Calculated properties

1. CuAlGeSe₄ [I4̄]: DFT-HSE06 mean atomic volume 24 A^3/atom
2. rubidium hexafluorohafnate(IV) [Cmcm]: DFT-HSE06 calculated min. direct gap 9.07 eV
3. CuNiS₄ [P2/m]: DFT-PBE calculated bandgap energy 0.0 eV
4. Li3VS4 [I-42m]: DFT-r2SCAN D_calc 2.12 g/cm3, E_coh 3.82 eV atom⁻¹
5. Ba₂MnSb₂O [I4̄m2]: DFT-r2SCAN formation energy per atom -1.4 eV atom⁻¹
6. Cs₂CaVF₆ [Fm3̄m]: DFT-r2SCAN maximum on-site magnetic moment 2.29 Bohr magnetons, μ_0M_s 0.00 T, ferromagnetic stabilization energy relative to the lowest competing magnetic order 0.0 meV per magnetic atom
7. CsMnF₄ [I4/mcm]: DFT-PBE calculated min. direct gap 2.74 eV
8. Cs₂NaSbF₆ [Fm3̄m]: DFT-HSE06 calculated min. direct gap 5.71 eV
9. lutetium orthoaluminate [Imma]: DD-r2SCANH with spin-orbit coupling calculated bandgap energy 7.5 eV
10. NiCo₂Cl₆ [P3̄m1]: r2SCAN+U calculated bandgap energy 3.1 eV
11. Li2SrCdN2 [R-3m]: DFT-r2SCAN formation energy per atom -0.4 eV atom⁻¹
12. LuFe₃B₂ [P6/mmm]: DFT-PBE magnetic moment per atom 0.6 Bohr magnetons per atom